Calculated properties

When a neutral Ge interstitial in SiGe in Pm (32-atom cell, Si-rich) is calculated with PET-MAD-S 1.6 (machine-learned potential), the formation energy is 3.70 eV.

We ran LDA on the neutral point defect V<sub>Zn</sub> (site 5 of 5) in ZnS in Cm, monoclinic (30-atom host supercell, Zn-rich regime) (remark: doubtful: it includes the strain energy of another functional's geometry) and found that its formation energy is 4.46 eV.

We ran PET-MAD-S 1.6 (machine-learned potential) on the neutral point defect Cl<sub>Br</sub> in ordered AgNaCl<sub>1.5</sub>Br<sub>0.5</sub> in Pmm2, orthorhombic (+2.4% biaxial epitaxial strain on (001) (ordered-phase indexing), 32-atom simulation cell, elemental phases as reference) and found that its formation energy is -0.31 eV.

We ran PW91 on the neutral point defect V<sub>S</sub> in 2H-WS<sub>2</sub> in P6<sub>3</sub>/mmc, hexagonal (24-atom host supercell, S-rich regime) (remark: doubtful: it includes the strain energy of another functional's geometry) and found that its formation energy is 2.89 eV.

When a neutral P interstitial in Al3GaP4 in P-43m (32-atom cell, from the pure elements) is calculated with GGA-PBE, the formation energy is 3.28 eV.

We ran MACE-MPA-0 (machine-learned potential) on the neutral point defect V<sub>N</sub> (site 1 of 3) in ordered In<sub>0.4</sub>Ga<sub>0.6</sub>N in C2, monoclinic (30-atom simulation cell, with respect to the elemental phases) and found that its formation energy is 2.56 eV.

When the neutral point defect S<sub>i</sub> in wurtzite CdS (36-atom host supercell, Cd-rich regime) is calculated with GGA-PBEsol, the formation energy is 2.73 eV.

When a neutral H interstitial in ZnSe in P6422 (24-atom cell, Zn-rich) is calculated with LDA (remark: doubtful), the formation energy is 1.65 eV.

When the neutral point defect Zr<sub>i</sub> in ZrPtSi in Pnma, orthorhombic (24-atom simulation cell, with respect to the elemental phases) is calculated with RPBE (remark: doubtful: it includes the strain energy of another functional's geometry), the formation energy is 8.41 eV.

When the neutral point defect V<sub>W</sub> in ordered W<sub>0.5</sub>Mo<sub>0.5</sub>P<sub>1.5</sub>As<sub>0.5</sub> in Cm, monoclinic (36-atom simulation cell, with respect to the elemental phases) is calculated with r²SCAN (remark: doubtful: it includes the strain energy of another functional's geometry), the formation energy is 2.08 eV.

We ran SevenNet-0 (machine-learned potential) on the neutral point defect V<sub>O</sub> (site 4 of 4) in TaAsO<sub>5</sub> in Pnma, orthorhombic (28-atom simulation cell, with respect to the elemental phases) and found that its formation energy is 2.00 eV.

We ran BLYP on the neutral point defect V<sub>K</sub> in cubic KTaO<sub>3</sub> (35-atom simulation cell, with respect to the elemental phases) (remark: doubtful: it includes the strain energy of another functional's geometry) and found that its formation energy is 3.85 eV.

We ran PET-OMAD-S (machine-learned potential) on the neutral point defect S<sub>Pb</sub> (next to 3 S and 3 Se) in Pb<sub>2</sub>SnS<sub>2</sub>Se in P3m1, trigonal (24-atom simulation cell, with respect to the elemental phases) and found that its formation energy is 2.12 eV.

We ran r²SCAN+D3(BJ)+SOC on a neutral vanadium-on-Ta antisite defect in VTaC<sub>2</sub> in P4/mmm, tetragonal (32-atom simulation cell, with respect to the elemental phases) and found that its formation energy is 0.27 eV.

When the neutral point defect V<sub>Ge</sub> (site 1 of 4) in Sn<sub>3</sub>Si<sub>4</sub>Ge<sub>7</sub> in I-4m2, tetragonal (28-atom simulation cell, with respect to the elemental phases) is calculated with SevenNet-l3i5 (machine-learned potential), the formation energy is 2.35 eV.

We ran PET-OMat-S (machine-learned potential) on the neutral point defect V<sub>O</sub> (3-fold site) in monoclinic ZrO<sub>2</sub> in P2<sub>1</sub>/c, monoclinic (24-atom host supercell, Zr-rich regime) and found that its formation energy is 0.92 eV.